First-principles data

formula & symmetry & case & method & mean distance from Sr to its 4 nearest neighbours [Å] \\
\hline
BaSrSn$_{2}$N$_{4}$ & P222$_{1}$ & periodic 2/2 multilayer & HSE06 hybrid DFT & 2.613 \\